PBE gives Si2GeO6 in C2 (-0.8% biaxial strain in the (010) plane) a total energy per atom referenced to zero strain of 0.559 meV/atom and an avg. in-plane stress (+ = tension) of -0.838 GPa.

MACE-MPA-0 (machine-learned potential) gives β-manganese pyrovanadate in C2/m (uniaxially strained by +1.2% along [010]) a total energy per atom referenced to zero strain of 0.515 meV/atom and a σ (uniaxial, tension positive) of 1.021 GPa.

PET-OMat-S (machine-learned potential) predicts that lithium nickel titanium sulfide (Li2NiTiS4) in P2/m (uniaxial strain ∥ [001]: +2%, transverse dimensions constant) has a total energy per atom referenced to zero strain of 1.610 meV/atom and a σ (uniaxial, tension positive) of 1.584 GPa.

PET-MAD-S 1.6 (machine-learned potential) predicts that wurtzite magnesium telluride (under biaxial strain of -2% in the (11-20) plane) has a total energy per atom referenced to zero strain of 4.203 meV/atom and an avg. in-plane stress (+ = tension) of -0.967 GPa.

r2SCAN gives NaFeO2 in C2/m (+1% uniaxial strain along [001]) (remark: doubtful) a total energy per atom referenced to zero strain of 0.484 meV/atom and a σ (uniaxial, tension positive) of 1.706 GPa.

CHGNet 0.3.0 (machine-learned potential) predicts that BiSbO4 in Cmmm (+2.4% uniaxial strain along [001], other dimensions held) has a total energy per atom referenced to zero strain of 5.675 meV/atom and a σ (uniaxial, tension positive) of 5.146 GPa.

GFN1-xTB (tight binding) predicts that SiGe in Cc (under biaxial strain of -2% in the (010) plane) has a total energy per atom referenced to zero strain of 8.812 meV/atom and an avg. in-plane stress (+ = tension) of -3.041 GPa.

rev-vdW-DF2 predicts that LuZn3PAs2 in P-6m2 (uniaxially strained by -1% along [0001]) has a total energy per atom referenced to zero strain of 1.142 meV/atom and a σ (uniaxial, tension positive) of -1.460 GPa.

rigid-ion Morse (force field) predicts that MgTiGeO5 in Amm2 (under biaxial strain of +4.5% in the (100) plane) has a total energy per atom referenced to zero strain of 45.70 meV/atom and an avg. in-plane stress (+ = tension) of 13.26 GPa.

PET-OMAD-S (machine-learned potential) gives cadmium zinc selenide (CdZn4Se5) in I-4m2 (under biaxial strain of -3% in the (100) plane, other dimensions fixed) a total energy per atom referenced to zero strain of 19.76 meV/atom and an avg. in-plane stress (+ = tension) of -4.784 GPa.

PBE predicts that barium disulfide in C2/c ([100]–[010] shear strain: +4.5%) has a total energy per atom referenced to zero strain of 2.234 meV/atom and a tangential stress of 0.532 GPa.

MACE-MPA-0 (machine-learned potential) predicts that CuPt-ordered In2PAs (under biaxial strain of -1% in the (0001) plane) has a total energy per atom referenced to zero strain of 2.110 meV/atom and an avg. in-plane stress (+ = tension) of -1.216 GPa.

GFN1-xTB (tight binding) gives SnSi4C5 in Imm2 (under biaxial strain of +0.5% in the (001) plane) a total energy per atom referenced to zero strain of 0.595 meV/atom and an avg. in-plane stress (+ = tension) of 1.633 GPa.

PBEsol predicts that LuGaO3 in P63/mmc (-3.6% uniaxial strain along [1-100], other dimensions held) (remark: doubtful) has a total energy per atom referenced to zero strain of 14.53 meV/atom.

PBE gives intermetallic RuAl2 in I4/mmm (uniaxially strained by -1% along [100]) a total energy per atom referenced to zero strain of 1.091 meV/atom and a σ (uniaxial, tension positive) of -2.388 GPa.

SCAN predicts that ZnHgSSe in Pmm2 (under biaxial strain of +3% in the (001) plane) has a total energy per atom referenced to zero strain of 9.059 meV/atom and an avg. in-plane stress (+ = tension) of 1.897 GPa.

PBEsol predicts that gallium aluminum arsenide (GaAl2As3) in P3m1 (under biaxial strain of -1% in the (11-20) plane) has a total energy per atom referenced to zero strain of 2.163 meV/atom and an avg. in-plane stress (+ = tension) of -1.507 GPa.

PET-OMat-S (machine-learned potential) predicts that Cs2NaCoF6 in Fm-3m (-1.5% uniaxial strain along [111]) has a total energy per atom referenced to zero strain of 0.705 meV/atom and a σ (uniaxial, tension positive) of -0.885 GPa.

PBEsol+U predicts that CdZnSSe in R3m (under biaxial strain of -0.5% in the (0001) plane) has a total energy per atom referenced to zero strain of 0.390 meV/atom and an avg. in-plane stress (+ = tension) of -0.515 GPa.

SevenNet-l3i5 (machine-learned potential) predicts that Pb2ZrTiO6 in Amm2 (-1% uniaxial strain along [100]) (remark: doubtful: it relaxed to a cell whose proportions differ from the given one's by over 8%) has a total energy per atom referenced to zero strain of 0.422 meV/atom and a σ (uniaxial, tension positive) of -0.891 GPa.

r2SCAN predicts that cubic LAO in Pm-3m (under biaxial strain of +1% in the (111) plane) has a total energy per atom referenced to zero strain of 3.260 meV/atom and an avg. in-plane stress (+ = tension) of 4.725 GPa.

PET-MAD-S 1.6 (machine-learned potential) gives HfZr3C4 in P4/mmm (+0.5% biaxial strain in the (001) plane) a total energy per atom referenced to zero strain of 1.003 meV/atom and an avg. in-plane stress (+ = tension) of 2.458 GPa.

Tersoff (force field) gives GeSi3 in P-4m2 (under biaxial strain of +2% in the (100) plane, other dimensions fixed) a total energy per atom referenced to zero strain of 11.05 meV/atom and an avg. in-plane stress (+ = tension) of 4.105 GPa.

r2SCAN gives YSc2N3 in Immm (+1% uniaxial strain along [100]) a total energy per atom referenced to zero strain of 1.289 meV/atom and a σ (uniaxial, tension positive) of 3.520 GPa.